Simulation summary

| Crystal | System | Method | Remark | Thermochemical threshold at 0 K [eV] |
|---|---|---|---|---|
| capture of a free electron by vapor-phase Hf(OH)₄ with dissociation to Hf(OH)₃⁻ + OH | - | PBE0-D3(BJ)//ωB97X-D3(BJ) | not checked against measurements | 5.05 |
| gas-phase ion-pair production with cation rearrangement (e⁻ + C₂F₅CH₂OH → CF₃CF₂CH₂O⁺ + H⁻ + e⁻) | parent molecule: 2,2,3,3,3-pentafluoro-1-propanol | r2SCAN-D4//ωB97X-D3(BJ) | not checked against measurements | 11.50 |